barium silver arsenide (Ba2AgAs) [R3m], constrained to the Ba2AgP lattice by HSE06 => theoretical band-gap energy 1.06 eV
lithium tin sulfide (Li2SnS3) [Imm2] by HSE06 => theoretical band-gap energy 2.66 eV [observed: Li2SnS3 (monoclinic, C2/c): band gap 2.38 eV]
intermetallic ZrAu2Zn [Fm-3m] by HSE06 => theoretical band-gap energy 0.00 eV
SrNi3Si2 [P6/mmm] by HISS => theoretical band-gap energy 0.00 eV
B5AlN4As2 [P3m1] by HSE06 => theoretical band-gap energy 0.00 eV
intermetallic CuAu2Zn [I-4m2] by HSE06 => theoretical band-gap energy 0.00 eV
alpha-beryllium monoxide, shear strain of +3.6% between the [0001] and [1-100] directions by r²SCANh => theoretical band-gap energy 9.35 eV [observed: unstrained BeO (P63mc): band gap 10.5 eV]
Sc4Ti4Si3Ge [I4mm] by PBEsol => theoretical band-gap energy 0.00 eV
AlB4N5 [I-4m2] by r²SCAN50 => theoretical band-gap energy 7.64 eV
iron nickel palladium phosphide (FeNiPd2P2) [P-4m2] by LDA (VWN) => theoretical band-gap energy 0.00 eV
K3TaSeTe3 [R3m], +2.4% uniaxial strain along [1-100], other dimensions held by AM05 => theoretical band-gap energy 1.41 eV
GeSc2STe3 [R3m], +0.5% (0001) biaxial strain by HSE06 => theoretical band-gap energy 0.00 eV